1. VNiC (P-1): r2SCAN V/N 9.5 Å^3/atom
2. Ag2GaIr (P4/nmm, #129): r2SCAN V/N 15.8 Å^3/atom
3. Ge3Ir5Sr (Pnma, #62): r2SCAN V/N 16.5 Å^3/atom
4. SrCaSc2O5 (C2/m): r2SCAN V/N 12.8 Å^3/atom
5. BCeN (Cmcm, #63): r2SCAN V/N 12.7 Å^3/atom
6. AsLa4O2 (C2/m, #12): r²SCAN+rVV10 V/N 25.6 Å^3/atom
7. Cu5Zr3 (C2/c, #15): r2SCAN V/N 15.6 Å^3/atom
8. Fe2Mn (Cmcm, #63): r2SCAN V/N 13.1 Å^3/atom